First-principles data

When HfMoN₂ in P6̄m2, No. 187 is calculated with DFT (PBE), the average DOS within approximately ±0.4 eV of the Fermi level is 0.552 states/eV per atom.